Simulation summary

chalcopyrite copper indium diselenide, (110) surface, 6.1 Å film; HSE06 hybrid DFT; calculated E$_{gap}$ 1.60 eV; vs lab value: bulk CuInSe2 (chalcopyrite, I-42d): band gap 1.05 eV (direct)